Simulation summary

An O atom (bonded to 1 Ga and 3 Zn; 2.44 Å from the defect) at an O vacancy holding one H (charge -1; as H on metal; the missing O was bonded to 3 In and 1 Zn; nearest metals Zn at 1.5 Å, Zn at 1.7 Å, Zn at 1.8 Å, Zn at 2.4 Å and Zn at 3.2 Å) in amorphous InGaZnO4 was studied in LAK on r²SCAN geometries (remark: such values missed their lab check; a learned potential made the glass; metals trap two of the electrons, and in HSE06 such forms are almost never as stable as charge +1; includes a lasting rearrangement of the glass), where its ¹⁷O C_Q equals 3.23 MHz.
An O atom (bonded to 4 Zn; 2.96 Å from the defect) at an O vacancy (charge 0; the missing O was bonded to 2 In and 1 Zn; nearest metals In at 1.7 Å, Zn at 1.7 Å, In at 1.8 Å, Zn at 3.4 Å and Zn at 3.5 Å) in amorphous In-Zn oxide (In:Zn = 1:1) was studied in LAK on r²SCAN geometries (remark: such values missed their lab check; a learned potential made the glass), where its ¹⁷O C_Q equals -1.08 MHz.
An O atom (bonded to 2 Ga and 1 Zn at 1.84 to 1.95 Å) in amorphous In-Ga-Zn-O (In:Ga:Zn = 1:2:1) (sample 1, generated by quenching, no defect introduced) was studied in HSE06 on r²SCAN geometries (remark: such values missed their lab check; a learned potential made the glass), where its ¹⁷O C_Q equals 5.21 MHz.
Within LAK on r²SCAN geometries, an O atom (bonded to 2 In and 1 Ga at 1.83 to 2.14 Å) in amorphous In-Ga-Zn-O (In:Ga:Zn = 4:1:1) (sample 2, generated by quenching, no defect introduced) (remark: such values missed their lab check; a learned potential made the glass) is found to have a ¹⁷O C_Q of 4.35 MHz.
An O atom (bonded to 2 In and 1 Ga; 2.95 Å from the defect) at interstitial H (charge -1; as H on metal; nearest metals Zn at 1.6 Å, In at 1.8 Å, In at 3.2 Å, In at 3.4 Å and Ga at 3.5 Å) in amorphous In-Ga-Zn oxide (In:Ga:Zn = 2:1:1) was studied in DFT-r2SCAN (remark: such values missed their lab check; a learned potential made the glass; usually not the lowest form at this charge; includes a lasting rearrangement of the glass), where its ¹⁷O C_Q equals 5.74 MHz and its electric-field-gradient (EFG) asymmetry η equals 0.64.
Within DFT-r2SCAN, an O atom (bonded to 3 In and 1 Zn; to 2 In and 2 Zn without the defect; 2.79 Å from the defect) at an O vacancy holding one H (charge -1; as H on metal; the missing O was bonded to 1 In, 2 Ga and 1 Zn; nearest metals Ga at 1.3 Å, In at 1.7 Å, Zn at 2.7 Å, Ga at 3.1 Å and Zn at 3.3 Å) in amorphous In-Ga-Zn oxide (In:Ga:Zn = 2:1:3) (remark: such values missed their lab check; a learned potential made the glass; metals trap two of the electrons, and in HSE06 such forms are almost never as stable as charge +1) is found to have a ¹⁷O C_Q of 2.58 MHz and an electric-field-gradient (EFG) asymmetry η of 0.49.
An O atom (bonded to 3 Ga at 1.81 to 1.93 Å) (the higher in coupling of 2 such) in indium gallium oxide (amorphous, 1 In per 5 Ga) (sample 2, generated by quenching, no defect introduced) was studied in LAK on r²SCAN geometries (remark: such values missed their lab check; a learned potential made the glass), where its ¹⁷O C_Q equals 4.85 MHz.
Within DFT-r2SCAN, an O atom (bonded to 4 Zn; 2.60 Å from the defect) at interstitial H (charge -1; as a hydroxyl; nearest metals Ga at 2.3 Å, Zn at 2.4 Å, Ga at 2.7 Å, Ga at 2.8 Å and Zn at 2.9 Å) in gallium zinc oxide (amorphous, 1 Ga per 2 Zn) (remark: such values missed their lab check; a learned potential made the glass; metals trap two of the electrons, and in HSE06 such forms are almost never as stable as charge +1) is found to have a ¹⁷O C_Q of 5.25 MHz and an electric-field-gradient (EFG) asymmetry η of 0.06.
An O atom (bonded to 4 In; 3.62 Å from the defect) at interstitial H (charge -1; as a hydroxyl; nearest metals In at 2.7 Å, In at 2.9 Å, In at 2.9 Å, In at 3.0 Å and In at 3.2 Å) in amorphous In2O3 was studied in HSE06 on r²SCAN geometries (remark: such values missed their lab check; a learned potential made the glass; the structure isn't a minimum in HSE06; it may ionize in a larger cell; metals trap two of the electrons, and in HSE06 such forms are almost never as stable as charge +1; includes a lasting rearrangement of the glass), where its ¹⁷O C_Q equals 2.17 MHz.
Within DFT-r2SCAN, an O atom (bonded to 3 In and 1 Ga; 2.61 Å from the defect) at an O vacancy holding two H (charge +2; as one H on metal and a hydroxyl; the missing O was bonded to 4 In; nearest metals In at 2.1 Å, In at 2.3 Å, In at 2.6 Å, In at 2.6 Å and In at 3.3 Å) in amorphous In-Ga-Zn-O (In:Ga:Zn = 4:2:3) (remark: such values missed their lab check; a learned potential made the glass) is found to have a ¹⁷O C_Q of -1.70 MHz and an electric-field-gradient (EFG) asymmetry η of 0.24.
Within r²SCAN with semicore states, an O atom (bonded to 1 In and 2 Ga at 1.85 to 2.23 Å) in amorphous In-Ga-Zn oxide (In:Ga:Zn = 1:3:2) (defect-free, quenched sample 2) (remark: such values missed their lab check; a learned potential made the glass) is found to have a ¹⁷O C_Q of 4.85 MHz.
Within HSE06 on r²SCAN geometries, an O atom (bonded to 4 Zn; 3.33 Å from the defect) at an O vacancy holding one H (charge -1; as H on metal; the missing O was bonded to 1 In and 3 Zn; nearest metals Zn at 1.5 Å, Zn at 1.7 Å, Zn at 1.8 Å, Zn at 2.6 Å and Zn at 2.9 Å) in indium zinc oxide (amorphous, 1 In per 3 Zn) (remark: such values missed their lab check; a learned potential made the glass; metals trap two of the electrons, and in HSE06 such forms are almost never as stable as charge +1) is found to have a ¹⁷O C_Q of -1.83 MHz.
Within LAK on r²SCAN geometries, an O atom (bonded to 1 In, 1 Ga and 1 Zn; 1.74 Å from the defect) at interstitial H (charge +1; as a hydroxyl; nearest metals Ga at 2.3 Å, Zn at 2.5 Å, In at 2.6 Å, In at 2.9 Å and Ga at 2.9 Å) in amorphous In-Ga-Zn oxide (In:Ga:Zn = 1:3:6) (remark: such values missed their lab check; a learned potential made the glass; the sign means little, as η is near 1) is found to have a ¹⁷O C_Q of 4.20 MHz.
Within LAK on r²SCAN geometries, an O atom (bonded to 2 Ga and 2 Zn; 3.00 Å from the defect) at interstitial H (charge +1; as a hydroxyl; nearest metals In at 2.5 Å, Zn at 2.5 Å, Zn at 2.5 Å, Ga at 2.9 Å and In at 3.2 Å) in amorphous In-Ga-Zn-O (In:Ga:Zn = 1:1:2) (remark: such values missed their lab check; a learned potential made the glass) is found to have a ¹⁷O C_Q of -2.09 MHz.
An O atom (bonded to 4 In; 2.66 Å from the defect) at interstitial H (charge -1; as H on metal; nearest metals In at 1.9 Å, In at 1.9 Å, In at 2.4 Å, Zn at 2.7 Å and In at 3.0 Å) in amorphous In-Ga-Zn-O (In:Ga:Zn = 10:1:1) was studied in HSE06 on r²SCAN geometries (remark: such values missed their lab check; a learned potential made the glass; usually not the lowest form at this charge), where its ¹⁷O C_Q equals -2.34 MHz.
An O atom (bonded to 2 In, 1 Ga and 1 Zn; 3.09 Å from the defect) at interstitial H (charge -1; as H on metal; nearest metals Ga at 1.8 Å, In at 1.8 Å, Zn at 2.9 Å, In at 3.0 Å and In at 3.3 Å) in amorphous In-Ga-Zn oxide (In:Ga:Zn = 3:1:2) was studied in DFT-r2SCAN (remark: such values missed their lab check; a learned potential made the glass; usually not the lowest form at this charge), where its ¹⁷O C_Q equals -1.52 MHz and its electric-field-gradient (EFG) asymmetry η equals 0.84.
An O atom (bonded to 1 In, 1 Ga and 1 Zn; 2.95 Å from the defect) at interstitial H (charge -1; as a hydroxyl; nearest metals Zn at 2.2 Å, In at 2.5 Å, In at 2.6 Å, Ga at 2.7 Å and Zn at 2.7 Å) in amorphous In-Ga-Zn-O (In:Ga:Zn = 2:2:1) was studied in LAK on r²SCAN geometries (remark: such values missed their lab check; a learned potential made the glass; metals trap two of the electrons, and in HSE06 such forms are almost never as stable as charge +1; includes a lasting rearrangement of the glass), where its ¹⁷O C_Q equals 3.98 MHz.
Within LAK on r²SCAN geometries, an O atom (bonded to 3 In; 3.60 Å from the defect) at an O vacancy (charge +2; the missing O was bonded to 4 In; nearest metals In at 2.3 Å, In at 2.3 Å, In at 2.5 Å, In at 3.0 Å and In at 3.2 Å) in amorphous In-Ga oxide (In:Ga = 3:1) (remark: such values missed their lab check; a learned potential made the glass; includes a lasting rearrangement of the glass) is found to have a ¹⁷O C_Q of 4.36 MHz.
Within LAK on r²SCAN geometries, an O atom (bonded to 3 In and 1 Ga; 3.34 Å from the defect) at interstitial H (charge -1; as H on metal; nearest metals Zn at 1.7 Å, In at 1.9 Å, In at 3.0 Å, In at 3.3 Å and Ga at 3.4 Å) in amorphous In-Ga-Zn-O (In:Ga:Zn = 3:1:1) (remark: such values missed their lab check; a learned potential made the glass; usually not the lowest form at this charge) is found to have a ¹⁷O C_Q of 2.08 MHz.
An O atom (bonded to 1 Ga and 3 Zn; 2.80 Å from the defect) at interstitial H (charge -1; as a hydroxyl; nearest metals Zn at 2.3 Å, Zn at 2.4 Å, Ga at 2.5 Å, Zn at 2.5 Å and Zn at 2.6 Å) in gallium zinc oxide (amorphous, 1 Ga per 5 Zn) was studied in HSE06 on r²SCAN geometries (remark: such values missed their lab check; a learned potential made the glass; it may ionize in a larger cell; metals trap two of the electrons, and in HSE06 such forms are almost never as stable as charge +1; includes a lasting rearrangement of the glass), where its ¹⁷O C_Q equals -1.92 MHz.
Within HSE06 on r²SCAN geometries, an O atom (bonded to 2 In and 2 Ga; 3.65 Å from the defect) at interstitial H (charge +1; as a hydroxyl; nearest metals In at 2.5 Å, In at 2.6 Å, Ga at 2.6 Å, In at 2.6 Å and In at 2.7 Å) in indium gallium oxide (amorphous, 2 In per 1 Ga) (remark: such values missed their lab check; a learned potential made the glass) is found to have a ¹⁷O C_Q of 2.73 MHz.
An O atom (bonded to 3 Ga; 2.56 Å from the defect) at an O vacancy holding two H (charge 0; as two H on metals; the missing O was bonded to 2 Ga and 2 Zn; nearest metals Zn at 1.8 Å, Ga at 2.0 Å, Ga at 2.1 Å, Zn at 2.3 Å and Ga at 3.3 Å) in amorphous Ga-Zn oxide (Ga:Zn = 5:1) was studied in HSE06 on r²SCAN geometries (remark: such values missed their lab check; a learned potential made the glass), where its ¹⁷O C_Q equals 6.19 MHz.
Within HSE06 on r²SCAN geometries, an O atom (bonded to 3 In and 1 Zn; 3.35 Å from the defect) at an O vacancy (charge +2; the missing O was bonded to 2 In and 2 Zn; nearest metals Zn at 2.4 Å, In at 2.4 Å, In at 2.4 Å, Zn at 2.9 Å and Zn at 3.4 Å) in amorphous In-Ga-Zn oxide (In:Ga:Zn = 1:1:4) (remark: such values missed their lab check; a learned potential made the glass) is found to have a ¹⁷O C_Q of -2.59 MHz.
Within HSE06 on r²SCAN geometries, an O atom (bonded to 1 In and 3 Zn at 1.99 to 2.15 Å) in indium zinc oxide (amorphous, 1 In per 2 Zn) (sample 2, generated by quenching, no defect introduced) (remark: such values missed their lab check; a learned potential made the glass) is found to have a ¹⁷O C_Q of 3.04 MHz.